First-principles data

Q: What does DFT-r2SCAN give for Y on Hf's site next to interstitial H in monoclinic HfO2 (P21/c) (charge 0, C1 symmetry, local vibrational mode: the highest of 2, mainly a stretch of O-H) (remark: the neighbours' giving way would lower it by roughly 2%)?
A: The anharmonic fundamental wavenumber (along this mode alone) is 3328 cm-1, the anharmonic first-overtone wavenumber is 6455 cm-1, the anharmonic fundamental wavenumber (with D in place of H) is 2458 cm-1, the anharmonic H/D wavenumber ratio is 1.354 and the anharmonic change of the wavenumber (from the harmonic one) is -5.5 %.

Task: estimate the DFT-r2SCAN result for a defect pair of a N substitutional on O and an interstitial H atom (N_O–H_i) in low quartz (silica) (charge +1, C1 symmetry, local vibrational mode: the only one, mainly a stretch of N-H).
Answer: anharmonic fundamental wavenumber (along this mode alone) 3179 cm-1, anharmonic first-overtone wavenumber 6202 cm-1, anharmonic fundamental wavenumber (with D in place of H) 2353 cm-1, anharmonic H/D wavenumber ratio 1.351 and anharmonic change of the wavenumber (from the harmonic one) -4.5 %

Task: estimate the DFT-r2SCAN result for a defect pair of a P substitutional on N and an interstitial H atom (P_N–H_i) in hexagonal gallium nitride (charge +1, Cs symmetry, local vibrational mode: the highest of 6 found about its light atoms, mainly a stretch of N-H) (remark: the structure may be metastable in r2SCAN; the neighbours' giving way would lower it by roughly 2%).
Answer: anharmonic fundamental wavenumber (along this mode alone) 3115 cm-1, anharmonic first-overtone wavenumber 6044 cm-1, anharmonic fundamental wavenumber (with D in place of H) 2308 cm-1, anharmonic H/D wavenumber ratio 1.350 and anharmonic change of the wavenumber (from the harmonic one) -5.6 %

Task: estimate the DFT-r2SCAN result for a defect pair of a substitutional S dopant and an interstitial H atom (S_Si–H_i) in diamond cubic silicon (No. 227) (charge +1, C3v symmetry, local vibrational mode: the highest of 2, mainly a stretch of Si-H).
Answer: anharmonic fundamental wavenumber (along this mode alone) 1888 cm-1, anharmonic first-overtone wavenumber 3687 cm-1, anharmonic fundamental wavenumber (with D in place of H) 1374 cm-1, anharmonic H/D wavenumber ratio 1.375 and anharmonic change of the wavenumber (from the harmonic one) -4.5 %

Q: What does DFT-r2SCAN give for a defect pair of a Mg substitutional on Zn and an interstitial H atom (Mg_Zn–H_i) in IGZO (No. 10) (Ga and Zn ordered in rows, charge +1, C1 symmetry, local vibrational mode: the highest of 3, mainly a stretch of O-H) (remark: the neighbours' giving way would lower it by roughly 1%)?
A: The anharmonic fundamental wavenumber (along this mode alone) is 3479 cm-1, the anharmonic first-overtone wavenumber is 6791 cm-1, the anharmonic fundamental wavenumber (with D in place of H) is 2559 cm-1, the anharmonic H/D wavenumber ratio is 1.360 and the anharmonic change of the wavenumber (from the harmonic one) is -4.5 %.

Task: estimate the DFT-r2SCAN result for a defect pair of a C substitutional on P and an interstitial H atom (C_P–H_i) in cubic indium phosphide (No. 216) (charge 0, C3v symmetry, local vibrational mode: the highest of 4, mainly a stretch of C-H).
Answer: anharmonic fundamental wavenumber (along this mode alone) 2703 cm-1, anharmonic first-overtone wavenumber 5274 cm-1, anharmonic fundamental wavenumber (with D in place of H) 2006 cm-1, anharmonic H/D wavenumber ratio 1.347 and anharmonic change of the wavenumber (from the harmonic one) -4.9 %

Task: estimate the DFT-r2SCAN result for a defect pair of a B substitutional on Ga and an interstitial H atom (B_Ga–H_i) in cubic gallium arsenide (charge 0, C3v symmetry, local vibrational mode: the highest of 4, mainly a stretch of B-H) (remark: the harmonic and anharmonic values are both rough; the neighbours' giving way would lower it by roughly 1%).
Answer: anharmonic fundamental wavenumber (along this mode alone) 1736 cm-1, anharmonic first-overtone wavenumber 3208 cm-1, anharmonic fundamental wavenumber (with D in place of H) 1334 cm-1, anharmonic H/D wavenumber ratio 1.301 and anharmonic change of the wavenumber (from the harmonic one) -14.6 %

Q: What does DFT-r2SCAN give for interstitial H in 2H-MoS2 (P63/mmc) (2H polytype, at the measured lattice, charge 0, Cs symmetry, local vibrational mode: the highest of 3, mainly a stretch of S-H) (remark: the harmonic and anharmonic values are both rough; the neighbours' giving way would lower it by roughly 3%)?
A: The anharmonic fundamental wavenumber (along this mode alone) is 1834 cm-1, the anharmonic first-overtone wavenumber is 3370 cm-1, the anharmonic fundamental wavenumber (with D in place of H) is 1368 cm-1, the anharmonic H/D wavenumber ratio is 1.341 and the anharmonic change of the wavenumber (from the harmonic one) is -12.1 %.

Task: estimate the DFT-r2SCAN result for a vacancy of Si next to interstitial H in 4H-SiC (P63mc) (4H polytype, charge -3, Cs symmetry, local vibrational mode: the highest of 3 found about its light atoms, mainly a stretch of C-H) (remark: further local modes may be missing).
Answer: anharmonic fundamental wavenumber (along this mode alone) 2777 cm-1, anharmonic first-overtone wavenumber 5390 cm-1, anharmonic fundamental wavenumber (with D in place of H) 2068 cm-1, anharmonic H/D wavenumber ratio 1.343 and anharmonic change of the wavenumber (from the harmonic one) -5.3 %

Task: estimate the DFT-r2SCAN result for an interstitial H atom (H_i) in h-boron nitride (No. 194) (at the measured lattice, charge +1, C3v symmetry, local vibrational mode: the only one, mainly a stretch of N-H).
Answer: anharmonic fundamental wavenumber (along this mode alone) 2989 cm-1, anharmonic first-overtone wavenumber 5783 cm-1, anharmonic fundamental wavenumber (with D in place of H) 2215 cm-1, anharmonic H/D wavenumber ratio 1.350 and anharmonic change of the wavenumber (from the harmonic one) -5.8 %